Calculated properties

| crystal | space group | functional | mean linear thermal expansion coefficient at room temperature (full QHA, PBEsol) [×10⁻⁶ K⁻¹] | proportion of the positive thermal expansion contribution cancelled by negative-Grüneisen phonons at room temperature in PBEsol [%] |
|---|---|---|---|---|
| Ba4Bi2O | I4mm, tetragonal | PBEsol | 15.4 | 3 |